CdInGaSe2Te2 (C2) was studied in HSE, where its cell parameter a equals 8.578 Å, its lattice parameter b equals 11.50 Å and its c-axis length equals 6.160 Å.

Substitutional As on the P site (As_P) in α-SrGeP2O8 (1 in 8) was studied in HSE, where its cell parameter a equals 16.45 Å, its lattice parameter b equals 5.097 Å, its c-axis length equals 7.975 Å, its doped-site bond distance d_avg, averaged over the 4 nearest neighbours equals 1.673 Å and its relative change in volume per atom equals 0.971 %.

Substitutional Pd on the Cu site (Pd_Cu) in Cu2MnSiSe4 (Pmn2_1) (1 in 8) was studied in HSE, where its cell parameter a equals 7.934 Å, its lattice parameter b equals 6.875 Å, its c-axis length equals 6.529 Å, its doped-site bond distance d_avg, averaged over the 4 nearest neighbours equals 2.588 Å and its relative change in volume per atom equals 0.296 %.

Within r²SCAN, MnPdP (P4/nmm) is found to have a cell parameter a of 3.674 Å and a c-axis length of 5.921 Å.

Substitutional Ir on the Ru site (Ir_Ru) in RuNi7 (Fm-3m) (1 in 4) was studied in r²SCAN, where its cell parameter a equals 7.086 Å, its doped-site bond distance d_avg, averaged over the 12 nearest neighbours equals 2.510 Å and its relative change in volume per atom equals 0.083 %.

HfSnS2Te2 (P3m1) was studied in r²SCAN+D3(BJ), where its cell parameter a equals 3.834 Å and its c-axis length equals 12.91 Å.

Within r²SCAN, substitutional Au on the Sn site (Au_Sn) (next to 3 S and 3 Se) in Pb3Sn3S4Se2 (P-1) (1 in 9) (remark: doubtful: the cells may differ in a second way, such as a distortion that only some of them made, so their differences needn't come from the stated change) is found to have a cell parameter a of 4.231 Å, a lattice parameter b of 8.520 Å, a c-axis length of 9.412 Å, a doped-site bond distance d_avg, averaged over the 6 nearest neighbours of 3.030 Å and a relative change in volume per atom of 1.426 %.

Sc4ZrAg5 (P4/mmm) was studied in r²SCAN, where its cell parameter a equals 3.371 Å, its c-axis length equals 17.55 Å, its density ρ equals 6.747 g/cm^3, its nearest-neighbor distance averaged over all atoms equals 2.949 Å and its separation of the closest pair of atoms equals 2.929 Å.